Calculated properties

formula	space group	system	method	remark	isotropic part of the ¹¹⁵In hyperfine interaction [MHz]	axial component of the ¹¹⁵In hyperfine tensor, (A∥ − a_iso)/2 [MHz]
bixbyite In2O3	Ia-3	vacancy of In, charge +2, spin 3/2, on the In site with 6 O at a mean 2.19 Å, about C2 symmetry, nucleus: In with 6 O at 2.10 to 2.27 Å, 2.27 Å from the atom with the most spin, mean of 2 alike	HSE06	a lower, rearranged state exists; the state is in doubt; the ground state is unsure; the isotropic part lacks core polarization	-30.0	-0.44